Ga5ScN6 (Cm)
functional: vdW-DF-C09
electron band mass: 0.20 m₀

MoSeTe (P-6m2)
functional: PBE+D3(BJ)
remark: doubtful
electron band mass: 0.48 m₀

InSc5N6 (Cm)
functional: mBJ
electron band mass: 0.72 m₀

ordered Hg0.5Zn0.5S0.5Te0.5 (P3m1)
functional: mBJ
electron band mass: 0.10 m₀

ordered Ge0.125Si0.875C (P3m1), under uniaxial strain of -2.25% in the [0001] direction, other dimensions fixed
functional: r2SCAN
electron band mass: 0.34 m₀

ordered MoS1.5Te0.5, ultrathin sheet, in-plane εxx = εyy = -1.5%
functional: PBEsol
electron band mass: 0.88 m₀

gold monobromide (P42/ncm)
functional: LDA
electron band mass: 0.69 m₀

Li7NbO6 (R3), under biaxial strain of -1% in the (0001) plane
functional: PBEsol
electron band mass: 2.43 m₀

HfTiO4 (Pnc2), -1.2% biaxial strain in the (001) plane
functional: PBE
remark: doubtful
electron band mass: 2.01 m₀

SrPbTi2O6 (Amm2)
functional: BLYP
remark: doubtful
electron band mass: 0.76 m₀

Li2VNbO6 (R3), on the lattice of Li2TaNbO6
functional: PBE
remark: doubtful
electron band mass: 1.94 m₀

lithium thioantimonate (I-43m)
functional: rSCAN
electron band mass: 1.15 m₀

gallium(II) telluride, ultrathin sheet, in-plane εxx = εyy = +1.5%
functional: WC
remark: doubtful
electron band mass: 0.11 m₀

InGa2N3 (Cmc21)
functional: PBEsol
electron band mass: 0.11 m₀

ordered Mg0.25Zn0.75O (P3m1), under biaxial strain of -2.4% in the (11-20) plane
functional: AM05
electron band mass: 0.22 m₀

rubidium hexafluoroantimonate (R-3)
functional: LDA
electron band mass: 0.82 m₀

tantalum(V) oxide (Cmmm), under uniaxial strain of +1.6% in the [100] direction, other dimensions fixed
functional: PBEsol
remark: doubtful
electron band mass: 0.39 m₀

ordered In0.5Ga0.5S (R3m)
functional: PBE+D3
electron band mass: 0.16 m₀

niobia (Pbam), under biaxial strain of -0.75% in the (010) plane
functional: PBE
remark: doubtful
electron band mass: 1.03 m₀
experiment: Nb2O5 (α): electron mass = 4 m_e (oxygen-deficient, n-type, Seebeck effect)

Na2La2Ti3O10 (I4/mmm)
functional: WC
electron band mass: 0.57 m₀

Sc2GeHfO7 (Cm), +2% biaxial (001) strain at constant perpendicular cell length
functional: PBE
electron band mass: 1.70 m₀

gallium(II) chloride (Pnna), under biaxial strain of +3% in the (001) plane
functional: PBEsol
remark: doubtful
electron band mass: 1.31 m₀

GeSi2O6 (C2), under biaxial strain of +0.5% in the (100) plane
functional: AM05
electron band mass: 0.56 m₀

ordered Sn0.2Si0.8C (Cm)
functional: GLLB-SC
electron band mass: 0.31 m₀